DFT results

Compound, Symmetry, System, Method, Result
SSeZn2, "P-4m2, no. 115", -, PBEsol, static εr 10
As3Be2PSiSn, "P1, no. 1", -, PBEsol, hole eff. mass (directional harmonic avg.) 0.208 m_0
CoIr2Y2, "Immm, no. 71", -, PBEsol+DMFT, largest persistent d-electron local moment in the paramagnet 1.043 μ_B; highest instantaneous on-site magnetic moment of the d electrons 1.682 μ_B; ratio of the quasiparticle effective mass to the band mass 2.446
In2NiPd9, "P4/mmm, no. 123", -, r2SCAN, density of states within about 0.4 eV of the Fermi energy 0.850 states/eV per atom; degree of spin polarisation around EF -24.33 %; largest local magnetic moment (spin contribution) 0.977 μ_B
GdGe2Zn2, "I4/mmm, no. 139", -, PBEsol, magnetic moment 1.4 μ_B/atom
CuO8P2Zn2, "P-1, no. 2", -1.2% biaxial strain in the (100) plane, PBEsol, average volume per atom 11 Å3/atom
GaInO4Sr, "Imma, no. 74", -, PBEsol, formation energy from the elements -2.1 eV atom⁻¹
C4H4O2, P-1, at 2 GPa, MN15-L, calculated min. direct gap 4.519 eV